Crystal & Space group & Method & Principal EFG component V$_{zz}$ at the Pt site [×10²¹ V/m²] & Pt quadrupolar asymmetry parameter η$_{Q}$ \\
\hline
In$_{4}$Ag$_{2}$PtBa & R$\bar{3}$m & r2SCAN & -4.93 & 0.00 \\